DFT results

At the LDA level, In4Sb3P (space group P-43m) shows a calculated band-gap energy of 0.0 eV.
At the PBE level, ordered AlP0.5As0.5 (space group R3m, no. 160) ((0001) in-plane biaxial strain of +2.4%) shows a calculated band-gap energy of 1.4 eV.